single Zn atom adsorbed on Ir(111) by GGA-PBEsol (remark: the same calculation in r2SCAN+rVV10 missed its lab check on metal adatoms) -> E_ad, free-atom reference (negative for exothermic adsorption) -1.942 eV
second transition state in the aqueous cleavage of the Ge-Ge bond of Ge(OH)F2-GeH3 (a cluster model of germanium) by HF2⁻, 3 further explicit waters, etchant at 1 mol/L, associative path; at this point: Ge-F forms and 3 H transfers by ωB97M-V/SMD//B3LYP-D4 -> Wiberg bond index of the Ge–Ge bond to the leaving group 0.89, IAO-derived charge of the germanium center 1.44 e, partial charge on the leaving germanium from intrinsic atomic orbital analysis 0.24 e, bond order (Wiberg) of the nascent Ge–F bond 0.22
the gas-phase dissociative electron attachment e⁻ + SeH(NHtBu) → SeH⁻ + NHtBu by r²SCAN-D4//ωB97X-D3(BJ) (remark: not checked against measurements) -> E_th (thermochemical, 0 K) -0.05 eV
ferroelectric lithium metatantalate, Nb dopant on a Ta site (Nb_Ta), with the pure elements as reservoirs by rev-vdW-DF2 with HSE06 band edges (remark: not checked against measurements) -> E_form (E_F at midgap) 0.70 eV, energetically most favorable charge state, Fermi level halfway between VBM and CBM 0.00 e